First-principles data

Within DFT (PBEsol), ordered Ga₀.₂Sc₀.₈N in I4̄ is found to have an atomic volume of 13.6 Å^3/atom.
ordered Cd₀.₂₅Zn₀.₇₅S₀.₇₅Se₀.₂₅ in R3m (strained +1.5% in shear between [0001] and [112̄0]) was studied in vdW-DF-cx, where its E_strain equals 0.293 meV per atom and its τ_shear equals 0.273 GPa.
Within Tersoff (force field), Ge5Si in P3m1 (+1.6% uniaxial strain along [0001]) is found to have an atomic volume of 22.4 Å^3/atom.
Within DFT (PBEsol), HfNb₃CN₃ in Amm2 is found to have a θD^el of 632.6 K.
Within HSE06 hybrid DFT, TaCr2 in Fd-3m (+2.25% biaxial strain in the (111) plane) is found to have a density of states within about 0.2 eV of the Fermi energy of 0.543 states/eV per atom, an E_strain of 16.27 meV per atom and a mean in-plane stress σ∥ (positive = tensile) of 8.314 GPa.
Mg₂Zn₄TeSSe₄ in C2/m (fixed Mg₂Cd₄TeSSe₄ cell) was studied in r2SCAN meta-GGA, where its minimum optical phonon frequency ω_min at the Γ point (imaginary modes negative) equals -120.4 1/cm.
ordered Ba₀.₅Sr₀.₅LuSe₃ in Cm was studied in HSE12+SOC, where its theoretical bandgap equals 3.07 eV.
Within DFT (PBEsol), MgLaCuP₂ in P3m1 (ε_biax = -2.4% in the (112̄0) plane) is found to have a minimum optical phonon frequency ω_min at the Γ point (imaginary modes negative) of 100.8 1/cm.
spinel nickel germanate (ε_biax = -1% in the (001) plane) was studied in optB86b-vdW, where its magnetization M equals 0.57 μB per atom.
NbRhAu in I4mm was studied in DFT (PBEsol), where its minimum optical phonon frequency ω_min at the Γ point (imaginary modes negative) equals 121.4 1/cm.
alpha-Sn in Fd-3m (-3% uniaxial strain along [110]) was studied in WC, where its density of states within about 0.2 eV of the Fermi energy equals 0.084 states/eV per atom.
Within r2SCAN+SOC, Y3InN in Pm-3m (+0.75% biaxial strain in the (001) plane) is found to have a density of states within about 0.2 eV of the Fermi energy of 0.403 states/eV per atom, an E_strain of 1.590 meV per atom and a mean in-plane stress σ∥ (positive = tensile) of 1.501 GPa.
Ti₃S₂Se₄ in P3̄m1 was studied in optB88-vdW, where its atomic volume equals 21.1 Å^3/atom.
Within DD-r2SCANH, HfGeO4 in Cmmm is found to have a theoretical smallest direct gap of 4.207 eV.
Within r2SCAN meta-GGA, Tl2MnSnSe4 in I-42m (on the lattice of Tl2MnSnTe4) is found to have an average nearest-neighbor distance of 2.833 Å and an average nearest-neighbor distance at the 2-coordinate Se site of 2.615 Å.
Within rVV10, F (fluorine) in C2/m (pressure: 4.5 GPa) (remark: without LO-TO splitting) is found to have a highest Γ-point phonon frequency of 886 1/cm.